First-principles data

compound & symmetry & functional & compression modulus [GPa] \\
\hline
CCo$_{3}$Sc & #221 & MACE-MPA-0 (machine-learned potential) & 174 \\